Calculated properties

## barium chromium nitride Ba5CrN5 [C2/m, no. 12]
r²SCAN results
volumetric mass density: 4.90 g cm⁻³
energy of cohesion: 4.35 eV atom⁻¹

## Heusler SnNbCo2
r²SCAN results
volumetric mass density: 9.36 g cm⁻³
energy relative to competing phases: 95 meV/atom
energy of cohesion: 4.92 eV atom⁻¹
total density of states (TDOS) at EF: 0.35 per eV per atom
experiment: density = 9.43 g/cm³ (AlCu2Mn type, X-ray density)

## As2OS2 [P4/nmm, no. 129]
r2SCAN+rVV10 results
volumetric mass density: 4.58 g cm⁻³
energy relative to competing phases: 250 meV/atom
energy of cohesion: 3.32 eV atom⁻¹

## bismuth indium telluride BiInTe [Pbam, no. 55]
r2SCAN+rVV10 results
volumetric mass density: 7.17 g cm⁻³
energy relative to competing phases: -15 meV/atom
energy of cohesion: 2.87 eV atom⁻¹

## Zr3C2 [Fddd]
r²SCAN results
volumetric mass density: 6.28 g cm⁻³
energy relative to competing phases: -15 meV/atom
energy of cohesion: 7.35 eV atom⁻¹
total density of states (TDOS) at EF: 0.29 per eV per atom

## titanium tin oxide TiSn2O4 [P42/mbc, no. 135]
r²SCAN results
volumetric mass density: 5.37 g cm⁻³
energy relative to competing phases: 18 meV/atom
energy of cohesion: 5.40 eV atom⁻¹

## Nb3SbTe3 [P63/m, no. 176]
r²SCAN results
volumetric mass density: 7.13 g cm⁻³
energy relative to competing phases: 3 meV/atom
energy of cohesion: 4.59 eV atom⁻¹
total density of states (TDOS) at EF: 0.35 per eV per atom

## Ti4TaV intermetallic [C2/m, no. 12]
r²SCAN results
volumetric mass density: 6.84 g cm⁻³
energy relative to competing phases: 78 meV/atom
energy of cohesion: 5.18 eV atom⁻¹
total density of states (TDOS) at EF: 1.17 per eV per atom

## terbium palladium germanide TbPd2Ge2 [I4/mmm, no. 139]
r²SCAN results
volumetric mass density: 9.43 g cm⁻³
energy relative to competing phases: -28 meV/atom
total density of states (TDOS) at EF: 0.46 per eV per atom

## CdPtF6 [R-3]
r²SCAN results
volumetric mass density: 6.34 g cm⁻³
energy relative to competing phases: -87 meV/atom
energy of cohesion: 3.43 eV atom⁻¹
experiment: density = 6.28 g/cm³ (LiSbF6 type, powder)

## lithium actinium nitride LiAcN [P4/nmm, no. 129]
r²SCAN results
volumetric mass density: 5.77 g cm⁻³
energy relative to competing phases: 242 meV/atom
energy of cohesion: 3.94 eV atom⁻¹
total density of states (TDOS) at EF: 0.39 per eV per atom

## VSbO5 [P212121, no. 19]
r2SCAN+U results
volumetric mass density: 3.93 g cm⁻³

## iron rhodium silicide FeRh4Si2 [R-3m, no. 166]
r²SCAN results
volumetric mass density: 9.11 g cm⁻³
energy relative to competing phases: 0 meV/atom
energy of cohesion: 5.79 eV atom⁻¹
total density of states (TDOS) at EF: 0.30 per eV per atom

## BaAu2SiSe4 [I222]
r2SCAN+rVV10 results
volumetric mass density: 6.74 g cm⁻³
energy relative to competing phases: 26 meV/atom
energy of cohesion: 4.03 eV atom⁻¹

## PrPt4In intermetallic [F-43m, no. 216]
r²SCAN results
volumetric mass density: 15.23 g cm⁻³
energy relative to competing phases: -9 meV/atom
total density of states (TDOS) at EF: 0.53 per eV per atom

## Mg3TeO6 [R-3, no. 148]
r2SCAN+rVV10 results
volumetric mass density: 4.50 g cm⁻³
energy relative to competing phases: -46 meV/atom
energy of cohesion: 4.90 eV atom⁻¹
experiment: density = 4.45 g/cm³ (single crystal, X-ray density, X-ray diffraction)